First-principles data

At the LDA level, a (001) slab of PtCu₄ in Immm, orthorhombic (6.6 Å film) shows a density of states N(E) averaged over approximately EF ± 0.2 eV of 0.446 states/eV per atom.
According to r2SCAN, MgVF₅ in C2/c, monoclinic has a length of lattice vector a of 8.476 Å, a unit-cell edge length b of 6.090 Å, a length of lattice vector c of 7.393 Å, a crystallographic density Dx of 3.309 g/cm^3, an average nearest-neighbour interatomic distance of 1.920 Å and a β (conventional cell) of 116.4 °.